formula & symmetry & case & functional & remark & surface energy γ [J/m^2] \\
\hline
scandium rhodium silicide (ScRh$_2$Si) & I4/mmm & (100)-oriented surface, 8.2 Å thick layer & optB88-vdW & doubtful: it includes the strain energy of another functional's geometry & 1.67 \\
Ag3Al5 & Cm & (010) surface, 7.3 Å film & EAM (force field) & - & 1.09 \\